First-principles data

monoclinic HfO<sub>2</sub> (space group P2<sub>1</sub>/c), Pd<sub>Hf</sub> center, N↑ − N↓ equivalent to 1 μB at q = -3 and 0 μB at q = -4; r2SCAN meta-GGA (remark: it has rearranged away from the named sites; a lower electronic state was found; such energies were too low in their lab check); vertical electron photoionization energy of the defect in charge state -4 2.50 eV
gas-phase LiH homolysis to Li and H; B2GP-PLYP-D3(BJ)//ωB97X-D3(BJ) (remark: not checked against measurements); bond dissociation energy (BDE) at 0 K 2.26 eV
beta-N<sub>4</sub>Si<sub>3</sub>, H<sub>i</sub>-Al<sub>Si</sub> pair, charge 0, C1 symmetry, local vibrational mode: the highest of 5, mainly a stretch of N-H; r2SCAN meta-GGA (remark: rough, as the stretch pulls hard on its neighbours); change in harmonic wavenumber upon deuteration at the defect's H site -724.3 cm⁻¹; harmonic frequency ratio r = ω(H)/ω(D) for deuterium substitution of the defect's hydrogen 1.366; change in harmonic vibrational frequency upon ¹⁵N labeling of one ¹⁴N located 1.06 Å from the H of the defect -5.8 cm⁻¹
amorphous WO<sub>3</sub> with 4.1 OH/nm² (model of the native oxide on W), reaction O-H* + Mo(NtBu)2(NMe2)2 → O-Mo(NtBu)2(NMe2)* + HNMe2 (Mo(NtBu)2(NMe2)2 = bis(tert-butylimido)bis(dimethylamido)molybdenum), 1.46 nm² slab cell, gas phase at 10 Pa; transition-state theory on rev-vdW-DF2//r²SCAN+rVV10 (remark: this method missed its lab check on sticking probabilities; a structure isn't fully relaxed; an upper limit; no saddle was found; one patch of a glass that a learned potential made; other bonds change too; the product isn't quite the equation's); log10(net TOF / s⁻¹) at 150 °C, without competing reactions 4.2; log10(net TOF / s⁻¹) at 250 °C, without competing reactions 4.1; log10(net TOF / s⁻¹) at 350 °C, without competing reactions 4.1; log10(net TOF / s⁻¹) at 450 °C, without competing reactions 4.0
neutral Fe atom interacting with a neutral Pd atom in vacuum, lowest electronic state found, head-on collision, vs. center-of-mass energy; scalar-relativistic ωB97M-V (remark: not checked against measurements); r<sub>min</sub>(E = 1 eV) 1.804 Å; r<sub>min</sub>(E = 3 eV) 1.701 Å; r<sub>min</sub>(E = 10 eV) 1.519 Å; r<sub>min</sub>(E = 30 eV) 1.294 Å; r<sub>min</sub>(E = 100 eV) 1.033 Å; r<sub>min</sub>(E = 300 eV) 0.811 Å
Cp/Ru(10-15), simulation cell of 1.69 nm² in the surface plane; r²SCAN+rVV10//rev-vdW-DF2 (remark: not checked against measurements; a forced packing, past saturation); average formation energy per adsorbate at a coverage of 4.7 nm⁻², relative to gas-phase CH<sub>4</sub> and H<sub>2</sub> 5.38 eV
gaseous 2,4-dimethyl-1,3-pentadiene (Hdmpd), C atom (bonded to H and 2 C), isolated, in vacuum; RPBE ΔSCF on r²SCAN+rVV10 geometries; C 1s core ionization energy (vacuum-level reference, calibrated using one measured peak) 289.71 eV; C 1s binding energy shift relative to C bonded to 4 H in gas-phase CH<sub>4</sub> -1.13 eV
silicon vacancy on the Pd/Si-terminated (10-10) face of Pd<sub>2</sub>Si in the Fe<sub>2</sub>P structure, most stable bulk-truncated termination; RPBE + transition-state theory with r²SCAN vibrations (remark: the same calculation in r2SCAN missed its lab check on pure metals' adatoms; the vibrations may not be converged with the k-points; the crystal distorts easily, so it may depend on the cell; may be far off, as the crystal is nearly unstable); log10 of the surface-defect hopping diffusivity in cm²/s at 300 °C, parallel to [001] -13.3; log10 of the surface diffusion coefficient for mass transport times layer thickness, δD_s in cm³/s, at 100 °C along [001] for the stoichiometric crystal -32.6; log10 of the surface diffusion coefficient for mass transport times layer thickness, δD_s in cm³/s, at 300 °C along [001] for the stoichiometric crystal -24.7; log10 of the surface diffusion coefficient for mass transport times layer thickness, δD_s in cm³/s, at 400 °C along [001] for the stoichiometric crystal -22.4